vdW-DF-cx gives tetragonal HfCuGe2 (100) (P4/nmm) (5.6 Å thick film) a work function of 4.24 eV. r2SCAN+SOC gives hexagonal PdAu3Cu2In3 (10-10) (P-62m) (19.8 Å thick film) a work function of 4.79 eV.